DFT results

r2SCAN+rVV10 run on amorphous Ge44As8Se24Te24 (remark: a learned potential made the glass) finished: vibrational specific heat (harmonic, T = 100 K) = 0.208 J g⁻¹ K⁻¹, vibrational specific heat (harmonic, T = 150 K) = 0.243 J g⁻¹ K⁻¹, vibrational specific heat (harmonic, T = 200 K) = 0.259 J g⁻¹ K⁻¹, vibrational specific heat (harmonic, T = 250 K) = 0.268 J g⁻¹ K⁻¹, vibrational specific heat (harmonic, T = 300 K) = 0.273 J g⁻¹ K⁻¹, vibrational specific heat (harmonic, T = 400 K) = 0.278 J g⁻¹ K⁻¹
r2SCAN+rVV10 run on amorphous Ge14Te34Se30S22 (remark: a learned potential made the glass) finished: vibrational specific heat (harmonic, T = 500 K) = 0.289 J g⁻¹ K⁻¹, vibrational specific heat (harmonic, T = 600 K) = 0.291 J g⁻¹ K⁻¹
r2SCAN+rVV10 run on amorphous 78.4ZnO-18.6SnO₂-3.1Ga₂O₃ (mol%) (remark: a learned potential made the glass) finished: vibrational specific heat (harmonic, T = 100 K) = 0.215 J g⁻¹ K⁻¹, vibrational specific heat (harmonic, T = 150 K) = 0.306 J g⁻¹ K⁻¹, vibrational specific heat (harmonic, T = 200 K) = 0.375 J g⁻¹ K⁻¹, vibrational specific heat (harmonic, T = 250 K) = 0.425 J g⁻¹ K⁻¹, vibrational specific heat (harmonic, T = 300 K) = 0.461 J g⁻¹ K⁻¹, vibrational specific heat (harmonic, T = 400 K) = 0.506 J g⁻¹ K⁻¹
r2SCAN+rVV10 run on amorphous 68.9SnO₂-21.9ZnO-9.3Al₂O₃ (mol%) (remark: a learned potential made the glass) finished: vibrational specific heat (harmonic, T = 100 K) = 0.170 J g⁻¹ K⁻¹, vibrational specific heat (harmonic, T = 150 K) = 0.257 J g⁻¹ K⁻¹, vibrational specific heat (harmonic, T = 200 K) = 0.326 J g⁻¹ K⁻¹, vibrational specific heat (harmonic, T = 250 K) = 0.379 J g⁻¹ K⁻¹, vibrational specific heat (harmonic, T = 300 K) = 0.418 J g⁻¹ K⁻¹, vibrational specific heat (harmonic, T = 400 K) = 0.469 J g⁻¹ K⁻¹
r2SCAN+rVV10 run on amorphous As36Ga28S36 (remark: a learned potential made the glass) finished: vibrational specific heat (harmonic, T = 500 K) = 0.416 J g⁻¹ K⁻¹, vibrational specific heat (harmonic, T = 600 K) = 0.420 J g⁻¹ K⁻¹
r2SCAN+rVV10 run on amorphous 85.4HfO₂-10.4MgO-4.2La₂O₃ (mol%) (remark: a learned potential made the glass) finished: vibrational specific heat (harmonic, T = 100 K) = 0.121 J g⁻¹ K⁻¹, vibrational specific heat (harmonic, T = 150 K) = 0.180 J g⁻¹ K⁻¹, vibrational specific heat (harmonic, T = 200 K) = 0.227 J g⁻¹ K⁻¹, vibrational specific heat (harmonic, T = 250 K) = 0.262 J g⁻¹ K⁻¹, vibrational specific heat (harmonic, T = 300 K) = 0.287 J g⁻¹ K⁻¹, vibrational specific heat (harmonic, T = 400 K) = 0.319 J g⁻¹ K⁻¹
r2SCAN+rVV10 run on amorphous 26.6In₂O₃-34.2SnO₂-22.8GeO₂-16.5ZrO₂ (mol%) (remark: a learned potential made the glass) finished: vibrational specific heat (harmonic, T = 500 K) = 0.464 J g⁻¹ K⁻¹, vibrational specific heat (harmonic, T = 600 K) = 0.479 J g⁻¹ K⁻¹
r2SCAN+rVV10 run on amorphous 29.9Ta₂O₅-49.4TiO₂-20.8GeO₂ (mol%) (remark: a learned potential made the glass) finished: vibrational specific heat (harmonic, T = 500 K) = 0.474 J g⁻¹ K⁻¹, vibrational specific heat (harmonic, T = 600 K) = 0.492 J g⁻¹ K⁻¹
r2SCAN+rVV10 run on amorphous 76.2SiO₂-18CaO-5.8Y₂O₃ (mol%) (remark: a learned potential made the glass) finished: vibrational specific heat (harmonic, T = 100 K) = 0.260 J g⁻¹ K⁻¹, vibrational specific heat (harmonic, T = 150 K) = 0.400 J g⁻¹ K⁻¹, vibrational specific heat (harmonic, T = 200 K) = 0.512 J g⁻¹ K⁻¹, vibrational specific heat (harmonic, T = 250 K) = 0.602 J g⁻¹ K⁻¹, vibrational specific heat (harmonic, T = 300 K) = 0.677 J g⁻¹ K⁻¹, vibrational specific heat (harmonic, T = 400 K) = 0.787 J g⁻¹ K⁻¹
r2SCAN+rVV10 run on amorphous 32.3Al₂O₃-25.2B₂O₃-31.5SiO₂-11ZnO (mol%) (remark: a learned potential made the glass) finished: vibrational specific heat (harmonic, T = 500 K) = 1.01 J g⁻¹ K⁻¹, vibrational specific heat (harmonic, T = 600 K) = 1.07 J g⁻¹ K⁻¹
r2SCAN+rVV10 run on amorphous 70.7HfO₂-12.2Y₂O₃-9.8Nb₂O₅-7.3ZrO₂ (mol%) (remark: a learned potential made the glass) finished: vibrational specific heat (harmonic, T = 100 K) = 0.135 J g⁻¹ K⁻¹, vibrational specific heat (harmonic, T = 150 K) = 0.204 J g⁻¹ K⁻¹, vibrational specific heat (harmonic, T = 200 K) = 0.257 J g⁻¹ K⁻¹, vibrational specific heat (harmonic, T = 250 K) = 0.297 J g⁻¹ K⁻¹, vibrational specific heat (harmonic, T = 300 K) = 0.326 J g⁻¹ K⁻¹, vibrational specific heat (harmonic, T = 400 K) = 0.363 J g⁻¹ K⁻¹
r2SCAN+rVV10 run on amorphous Si₂₃Ag₂₀S₅₇ (remark: a learned potential made the glass) finished: vibrational specific heat (harmonic, T = 100 K) = 0.270 J g⁻¹ K⁻¹, vibrational specific heat (harmonic, T = 150 K) = 0.349 J g⁻¹ K⁻¹, vibrational specific heat (harmonic, T = 200 K) = 0.402 J g⁻¹ K⁻¹, vibrational specific heat (harmonic, T = 250 K) = 0.438 J g⁻¹ K⁻¹, vibrational specific heat (harmonic, T = 300 K) = 0.463 J g⁻¹ K⁻¹, vibrational specific heat (harmonic, T = 400 K) = 0.492 J g⁻¹ K⁻¹